DFT results

At the harmonic transition-state theory on rev-vdW-DF2 level, the dissociation step *CH2CO → *CH2 + *CO on the (111) facet of Rh (remark: this method missed its lab check on barriers) shows a base-10 logarithm of the forward reaction rate constant in s⁻¹ at 200 °C of 9.1, a base-10 logarithm of the forward reaction rate constant in s⁻¹ at 300 °C of 10.0, a base-10 logarithm of the forward reaction rate constant in s⁻¹ at 400 °C of 10.6, a 300 °C reverse rate constant per site at unit coverages, log10(k/s⁻¹) of 1.6 and a base-10 logarithm of the reactive sticking coefficient at 300 °C of 0.0.

According to r2SCAN-D4/SMD//B3LYP-D4, Si-O bond scission in Si(CH3)3-OSiH3 (low-k SiCOH cluster model) by aqueous F⁻ in the presence of NH4⁺ (with 3 extra water molecules treated explicitly, 1 mol L⁻¹ preassembled etchant, via an associative pathway) (remark: this method missed its lab check; the change with temperature is unreliable) has a log10 of the reaction rate per bond in 1/s from the Eyring equation at 80 °C with the preassociated etchant complex at 1 M of -1.1.

At the DD-PBE0 on HSE06 geometries level, Hf on In's site next to interstitial O in InGaZnO4 (space group P2/m) (Ga and Zn ordered in rows, charge +2, spin 1/2, on the In site with 6 O at a mean 2.19 Å, about Cs symmetry) shows a N↑ − N↓ summed over all Ga atoms of 0.00 electrons, a N↑ − N↓ summed over all Hf atoms of -0.01 electrons, a N↑ − N↓ summed over all In atoms of 0.01 electrons, a N↑ − N↓ summed over all O atoms of 1.00 electrons and a N↑ − N↓ summed over all Zn atoms of 0.00 electrons.

At the r²SCAN level, the (100) 180° domain wall in orthorhombic Pca21 HfO2 (tetragonal pattern retained, polar layers in registry, -3% biaxial strain perpendicular to the polar axis) (remark: not checked against measurements) shows a domain-wall energy of 325.7 mJ/m², a domain-wall migration barrier for a one-step shift of the whole wall, with O staying in its cation tetrahedron of 74.5 mJ/m² and a polarization step across the wall, oxygen staying in its cation tetrahedron of 124.2 μC/cm².

At the harmonic transition-state theory on rev-vdW-DF2 level, SiHI2(ads) → SiHI(ads) + I(ads) on the Cu(111) surface (remark: this method missed its lab check on barriers; no saddle, as the path falls straight to the products; a reactant or product has no intact minimum) shows a 300 °C reverse rate constant per site at unit coverages, log10(k/s⁻¹) of 11.4.

At the r2SCAN molecular dynamics level, the recoil ejection of F from the surface of F/TiN(100) at a coverage of 2.8 atoms/nm² on the initially bare surface (single recoil event of 6.479 eV, outermost F knocked outward at 0° to the surface normal, 1 F-Ti bond to the substrate, 0.71 nm² supercell at 0 K) (remark: the fragment may still share charge with the slab where its flight was stopped) shows an out-of-plane kinetic energy of the fluorine atom at 6.9 fs of 5.16 eV, an out-of-plane kinetic energy of the fluorine atom at 14.91 fs of 3.68 eV, an out-of-plane kinetic energy of the fluorine atom at 22.7 fs of 2.79 eV, an out-of-plane kinetic energy of the fluorine atom at 33.47 fs of 2.14 eV and an out-of-plane kinetic energy of the fluorine atom at 45.47 fs of 1.83 eV.

According to transition-state theory on rev-vdW-DF2//r2SCAN+rVV10 (no better than guessing on published processes), the initial uptake of MoCl5 after the inhibitor trimethoxy(propyl)silane (100 Pa; a full layer wherever it stays) on bare C54-TiSi2(001) vs. a-SiO2 (4.1 OH/nm²) (10 Pa precursor partial pressure) (remark: this method missed its lab check on sticking probabilities; first steps on ideal surfaces, not a film's selectivity; one patch of a glass that a learned potential made; the slab has a lower form; this approach missed its lab check on selectivity; uptake on SiO2 may be too low; uptake on TiSi2(001) is rough) has a log10 of the uptake rate on TiSi2(001) over that on SiO2 at 250 °C of 2.0, a log10 of the uptake rate on TiSi2(001) over that on SiO2 at 400 °C of 2.5 and a log10 of the uptake rate on TiSi2(001) over that on SiO2 at 550 °C of 2.8.

According to harmonic transition-state theory on optB88-vdW//rev-vdW-DF2, the elementary step CH2C(O)CHCO* + O* → CHC(O)CHCO* + OH* on Co(0001) (remark: the same calculation in rev-vdW-DF2 missed its lab check on barriers) has a log10(k_f/s⁻¹) at 200 °C, per site at unit coverages of -1.4, a log10(k_f/s⁻¹) at 300 °C, per site at unit coverages of 1.1, a log10(k_f/s⁻¹) at 400 °C, per site at unit coverages of 2.9 and a 300 °C reverse rate constant per site at unit coverages, log10(k/s⁻¹) of 6.2.

At the r2SCAN+rVV10//rev-vdW-DF2 level, the Langmuir–Hinshelwood step NH* + O* → OH* + N* on Si-terminated tetragonal MoSi2(112) (remark: not checked against measurements; the surface itself rearranges) shows a ΔE_r (each adsorbed species calculated separately) of -0.01 eV.

At the r²SCAN level, an O atom (bonded to 1 In, 1 Ga and 2 Zn; 2.55 Å from the defect) at an O vacancy (charge 0; the missing O was bonded to 1 In, 1 Ga and 2 Zn; nearest metals Zn at 1.6 Å, Zn at 1.7 Å, In at 2.1 Å, Ga at 2.9 Å and Ga at 3.7 Å) in amorphous mixed oxide of indium, gallium and zinc in the atomic proportions 1:1:2 (remark: such values missed their lab check; a learned potential made the glass; includes a lasting rearrangement of the glass; the sign means little, as η is near 1) shows an electric quadrupole coupling constant C_Q of the O-17 nucleus of 2.23 MHz and an asymmetry parameter η of the electric field gradient tensor of 0.97.

At the optB88-vdW//rev-vdW-DF2 level, the surface reaction CCCCC(a) → CCC(a) + C2(a) over Al-terminated TiAl(110) (γ phase) (remark: not checked against measurements) shows a ΔE_r (each adsorbed species calculated separately) of 0.06 eV.

At the ωB97M-V//ωB97X-D3(BJ) level, the gas-phase dissociation GeBr2I2⁻ → GeBrI2 + Br⁻ (remark: not checked against measurements) shows a D(0 K) of 2.18 eV.

At the scalar-relativistic ωB97M-V level, a free pair of neutral potassium and bismuth atoms (lowest-lying state found, measured from the free-atom dissociation limit) (remark: not checked against measurements; lacks spin-orbit coupling, which matters here) shows an interatomic potential energy U(r) at r = 1.8 Å of 10.77 eV, an interatomic potential energy U(r) at r = 2 Å of 5.281 eV, an interatomic potential energy U(r) at r = 2.2 Å of 2.584 eV, an interatomic potential energy U(r) at r = 2.4 Å of 1.033 eV, an interatomic potential energy U(r) at r = 2.6 Å of -0.008 eV and an interatomic potential energy U(r) at r = 2.8 Å of -0.661 eV.

At the HSE06 level, C_{O} in TiZrPb2O6 (space group R3m) (at the 9b position, nearest neighbors 1 Zr, 1 Ti and 1 Pb, mean distance 2.19 Å) (remark: an unsure finite-size correction; the host's gap is unsure) shows a transition level ε(+6/+4) measured from the VBM of 2.32 eV and a transition level ε(+6/+4) measured down from the CBM of 1.61 eV.

At the LDA level, Li and Sc co-doped wurtzite ZnO (8.33% and 8.33% of cation sites, respectively) (zero external stress, random alloy modelled by one Zn40Li4Sc4O48 SQS, no domain walls) (remark: not checked against measurements) shows an e33 piezoelectric coefficient of 1.30 C/m2, an e31 piezoelectric coefficient of -0.73 C/m2, an e15 piezoelectric coefficient of -0.47 C/m2 and an e31,eff of a substrate-clamped thin film of -1.54 C/m2.

At the RPBE//r2SCAN+rVV10 level, the etch step (*O)3Si(NH2) + HF(g) + NH3(g) → (*O)2SiF(NH2) + *OH + NH3(g) (HF breaking the Si-O back bond, with NH3 as the proton's relay) on α-cristobalite SiO2(101) with 4.9 NH2 per nm² (periodic slab with a lateral area of 1.63 nm²) (remark: not checked against measurements; a better way to the gas may need less; the surface is metastable, as it has a lower form) shows an E_des of the gaseous product of -0.20 eV.

At the r2SCAN+rVV10 level, Cl_{N} in hexagonal BN shows a closest chlorine–boron distance, charge state -2 of 1.87 Å and a displacement of Cl from the lattice site in charge state -2 of 2.02 Å.

According to scalar-relativistic CCSD(T), an isolated pair of neutral Sc and Sr atoms (lowest electronic state found, relative to the separate atoms) (remark: not checked against measurements; less sure, as one determinant describes the pair poorly) has an interatomic potential energy U(r) at r = 2 Å of 4.720 eV, an interatomic potential energy U(r) at r = 2.2 Å of 2.968 eV, an interatomic potential energy U(r) at r = 2.4 Å of 2.100 eV and an interatomic potential energy U(r) at r = 2.8 Å of 0.714 eV.

According to ωB97M-V/SMD//B3LYP-D4 with 12 explicit outer waters, ligand substitution in water ([Au(H2O)2]⁺ + C3H4N2 ⇄ [Au(C3H4N2)(H2O)]⁺ + H2O) (ligand, in any protonation state: imidazole) (remark: this method missed its lab check; the method's mean absolute error on like measurements is 1.8 log units) has a log10 of the stability constant at 25 °C of 9.4 and a ΔG° of reaction at 25 °C of -53.5 kJ mol⁻¹.

According to rev-vdW-DF2, CH2CH* dissociation to CH2* + CH* on Mo3Si(110)-Si (remark: not checked against measurements) has a ΔE_r (each adsorbed species calculated separately) of 0.39 eV.

At the HSE06 level, amorphous indium gallium oxide (3:1 In:Ga) with one O replaced by F (remark: a learned potential made the glass; not checked against measurements; the sites that gave a value needn't be typical) shows a standard deviation σ of the site-resolved reaction energies for filling oxygen vacancies of charge 0 from ½F2 to give defects of charge +1 with the Fermi level at the bottom of the conduction band of 0.36 eV.

At the r²SCAN level, V_O near the orthorhombic Hf0.5Zr0.5O2(100)/amorphous SiO2 interface (5.8 Å into the amorphous SiO2 from interface 2, at a site bonded to 2 Si, Fermi level at the VBM of orthorhombic Hf0.5Zr0.5O2, against O2 molecules) (remark: one site in one model; not checked against measurements) shows an E_f (q = +2) of 4.19 eV, an E_f (q = +1) of 4.61 eV and an E_f (q = 0) of 4.82 eV.

According to TASK on r2SCAN geometries, SiGe:P (F-43m, N_P = 8.7×10²⁰ cm⁻³, 3.7% of Ge sites) (non-SOC calculation, ordered alloy host at its undoped r2SCAN lattice constants, periodic neutral impurity array) (remark: not checked against measurements) has a Fermi energy referenced to the CBM (RBA, dopant-free host, same electron density) of 0.265 eV and a DOS(E_F) of the pristine host under equivalent rigid-band electron doping of 5e+21 per eV per cm³.

At the HSE06 on r2SCAN geometries level, an O vacancy (charge +1; the missing O was bonded to 3 Ga; nearest metals Ga at 1.8 Å, Ga at 1.9 Å, Ga at 2.1 Å, Zn at 2.7 Å and Ga at 3.6 Å) in amorphous mixed oxide of indium, gallium and zinc in the atomic proportions 1:2:1 (remark: not checked against measurements; a learned potential made the glass; this form is never the stable one in HSE06) shows an rms width of the whole ESR spectrum from In, Ga and H hyperfine coupling of 110.5 mT, an rms EPR linewidth ΔB_rms (whole pattern, In, Ga and H hyperfine structure, top-contributing nucleus left out) of 6.9 mT and a spin PR (fraction of the ~170-atom supercell) of 0.026.